First-principles data

| compound | symmetry | method | remark | harmonic mean of the directional hole effective masses [m_0] |
|---|---|---|---|---|
| KRbLiVTe4 | I-4 | r²SCAN+SOC | - | 1.163 |
| CsAlSe2 | C2/c | mTASK | - | 1.744 |
| KAlSe2 | C2 | DFT-r2SCAN | doubtful | 2.083 |
| LiCd2InSe2S2 | Fmm2 | rMS-RPBEl | - | 0.460 |
| Na3InI5Cl | P1 | DFT-r2SCAN | doubtful | 1.788 |
| CaZn3O4 | P-43m | DFT-r2SCAN | - | 0.981 |
| ordered Sr0.5Ca0.5MoO4 | I-4 | DFT-PBEsol | doubtful | 2.260 |
| Pb3SnSeS3 | Cm | r²SCAN+rVV10 | doubtful: the gap is so narrow that the bands may be inverted | 0.103 |
| K2PF5 | I4mm | DFT-PBEsol | doubtful | 4.794 |
| HfSi2C3 | P3m1 | TASK | - | 2.139 |
| TlAsSe2 | R3m | r²SCAN+SOC | - | 0.550 |
| Zn3SeTe2 | P6_3mc | WC | - | 0.208 |
| CsLiSnBr6 | P312 | DFT-r2SCAN | doubtful | 4.236 |
| RbAgSnCl6 | P312 | DFT (LDA) | doubtful | 4.402 |
| strontium plumbate | I4/mcm | DFT-PBEsol | doubtful: the gap is so narrow that the bands may be inverted | 0.605 |
| ordered Cd0.25Hg0.5Zn0.25Te | I-4 | r²SCAN+D3(BJ)-ATM | - | 0.102 |